Calculated properties

According to HSE06, Tl2S5 [C2/m] (remark: doubtful: it includes the strain energy of another functional's geometry) has a formation energy of 0.0 eV/atom.